DFT results

## a-InGaZnO₄ cooled at a rate of 3 × 10¹² K/s, Zn atom (bonded to 5 O; 2.90 Å from the defect) at an O vacancy holding two H (charge +2; as one H on metal and a hydroxyl; the missing O was bonded to 1 In, 1 Ga and 1 Zn; nearest metals In at 2.0 Å, Ga at 2.0 Å, Zn at 2.5 Å, Zn at 2.9 Å and Ga at 2.9 Å)
HSE06 on r2SCAN geometries results
remark: such values missed their lab check; a learned potential made the glass
quadrupole coupling C_Q of ⁶⁷Zn: -15.7 MHz